| crystal | symmetry | system | method | theoretical largest spacing between adjacent energy levels near the Fermi level [eV] | theoretical energy separation between the highest filled and lowest empty states [eV] |
|---|---|---|---|---|---|
| MgZn3S3Te | Pm | neutral V_S (site 3 of 3), calculated in a cell of 32 atoms | DD-r2SCANH | 2.369 | 2.369 |